According to r²SCAN+rVV10, BaCr2Te4 in Pnma has a ΔHf of -0.9 eV atom⁻¹.
According to r²SCAN+rVV10, BiTa2S7 in P21/m has a ΔHf of -0.8 eV atom⁻¹.
According to r²SCAN, YMoAlC in C2/c has a ΔHf of -0.5 eV atom⁻¹.
At the r²SCAN level, Ba3Sn2As4 in P2/m shows a ΔHf of -1.0 eV atom⁻¹.
According to r²SCAN+U, HgNiO2 in R-3m has a ΔHf of -0.8 eV atom⁻¹.
At the r²SCAN+rVV10 level, AgGaNb2S5 in P3m1 shows a ΔHf of -1.0 eV atom⁻¹.
According to r²SCAN+U, CdMn3O4 in P-43m has a ΔHf of -1.8 eV atom⁻¹.
According to r²SCAN+rVV10, AuInS2 in I-42m has a ΔHf of -0.4 eV atom⁻¹.
At the r²SCAN+rVV10 level, Bi2SO5 in P2/c shows a ΔHf of -1.5 eV atom⁻¹.
According to r²SCAN, RuSi3 in P-1 has a ΔHf of -0.3 eV atom⁻¹.
Experimentally, ZnGeAs2 (I-42d) has a formation enthalpy of -73.2 kJ/mol, or -0.19 eV/atom. At the HSEsol level, chalcopyrite ZnGeAs2 in I-42d shows a ΔHf of -0.2 eV atom⁻¹.
At the r²SCAN level, FeSn2Ge in Cmcm shows a ΔHf of 0.1 eV atom⁻¹.